First-principles data

Within r2SCAN-D4/SMD//B3LYP-D4 with no outer waters and a literature proton hydration energy, the aqueous half-reaction [Cu(C6H5O)(H2O)5]⁺ + e⁻ ⇌ [Cu(C6H5O)(H2O)] + 4 H2O (ligand, in any protonation state: phenolate) (remark: the same calculation in ωB97M-V/SMD missed its lab check; the method's mean absolute error on like measurements is 0.26 V) is found to have a standard electrode potential relative to the standard hydrogen electrode (SHE) of 0.14 V.
the reduction [WO2Cl(OH)2(H2O)]⁻ + e⁻ → [WOCl(OH)4]²⁻ in water was studied in LC-ωPBE-D3(BJ)/SMD//B3LYP-D4 with no outer waters and a literature proton hydration energy (remark: the same calculation in ωB97M-V/SMD missed its lab check; the method's mean absolute error on like measurements is 0.44 V), where its standard electrode potential relative to the standard hydrogen electrode (SHE) equals -1.19 V.
Within r2SCAN-D4/SMD//B3LYP-D4 with 12 explicit outer waters, the aqueous half-reaction [TiOCl(H2O)4]⁺ + e⁻ ⇌ [TiCl(OH)2(H2O)3] (remark: the method's mean absolute error on like measurements is 0.30 V) is found to have a standard electrode potential relative to the standard hydrogen electrode (SHE) of -0.78 V.
Within ωB97M-V/SMD//B3LYP-D4 with 12 explicit outer waters, the aqueous half-reaction [WOF4(OH)]⁻ + H⁺ + e⁻ ⇌ [WOF4(H2O)]⁻ (remark: the method's mean absolute error on like measurements is 0.19 V) is found to have a standard electrode potential relative to the standard hydrogen electrode (SHE) of 0.01 V.
aqueous [Ru(C6H5O7)(H2O)3] + e⁻ = [Ru(C6H5O7)(H2O)3]⁻ (ligand, in any protonation state: citrate) was studied in ωB97M-V/SMD//B3LYP-D4 with no outer waters and a literature proton hydration energy (remark: this method missed its lab check; the method's mean absolute error on like measurements is 0.49 V), where its standard electrode potential relative to the standard hydrogen electrode (SHE) equals -0.01 V.
Within ωB97M-V/SMD//B3LYP-D4 with 12 explicit outer waters, aqueous [GeF(OH)3(H2O)] + 2 e⁻ ⇌ [GeOF(OH)]²⁻ + 2 H2O (remark: the method's mean absolute error on like measurements is 0.19 V) is found to have a standard electrode potential relative to the standard hydrogen electrode (SHE) of -0.90 V.
Within r2SCAN-D4/SMD//B3LYP-D4 with no outer waters, the electrode reaction [TiCl(OH)4]⁻ + H2O + H⁺ + e⁻ ⇄ [TiCl(OH)3(H2O)2]⁻ (aqueous) (remark: the same calculation in ωB97M-V/SMD missed its lab check; the method's mean absolute error on like measurements is 0.26 V) is found to have a standard electrode potential relative to the standard hydrogen electrode (SHE) of -1.16 V.
aqueous [TiCl3(OH)(H2O)2] + e⁻ = [TiCl3(OH)(H2O)2]⁻ was studied in ωB97M-V/SMD//B3LYP-D4 with no outer waters and a literature proton hydration energy (remark: this method missed its lab check; the method's mean absolute error on like measurements is 0.49 V), where its standard electrode potential relative to the standard hydrogen electrode (SHE) equals 0.39 V.